Computed values

We ran HSE06 on Nb6PdAu [Pm-3] (remark: doubtful: it includes the strain energy of another functional's geometry) and found that its E_form is -0.16 eV per atom. When La2Cu2Zn [Immm] is calculated with BLYP (remark: doubtful: it includes the strain energy of another functional's geometry), the E_form is -0.25 eV per atom.